In₂Sc₆CN (P4/mmm, tetragonal), [110]–[001] shear strain: +1.5% by DFT (r2SCAN) -> N(E) within ~0.2 eV of E_F 0.370 states/eV per atom, energy difference ΔE with respect to the unstrained lattice 1.145 meV/atom, shear stress τ 1.338 GPa
Al₅W₂Ti (P4/mmm, tetragonal), under uniaxial strain of -0.5% in the [110] direction by LAK -> N(E) within ~0.2 eV of E_F 0.488 states/eV per atom
SnNiAu₂ (R3m, rhombohedral) by DFT (PBEsol) -> N(E) within ~0.2 eV of E_F 0.546 states/eV per atom, avg. Fermi velocity v_F 6.211 10⁵ m/s
Rh3Te4 (C2/m), on the lattice of Ti3Te4 by r2SCAN-L -> N(E) within ~0.2 eV of E_F 0.393 states/eV per atom
CoMg₂Ca (Cmcm, orthorhombic), lattice fixed to that of CaMg₂Ir by vdW-DF2 -> N(E) within ~0.2 eV of E_F 0.751 states/eV per atom
Co₃AgRu₃ (R3m, rhombohedral) by DFT (r2SCAN) -> N(E) within ~0.2 eV of E_F 0.946 states/eV per atom, spin polarization near E_F 1.77 %, largest single-site spin moment (m_max) 2.074 μB
LaRu2FeO6 (R3) by DFT (PBEsol) -> N(E) within ~0.2 eV of E_F 0.539 states/eV per atom, spin polarization near E_F 68.65 %, largest single-site spin moment (m_max) 3.602 μB
CuNiPt2 (P-1) by DFT (r2SCAN) -> N(E) within ~0.2 eV of E_F 0.792 states/eV per atom, spin polarization near E_F -50.88 %, largest single-site spin moment (m_max) 0.908 μB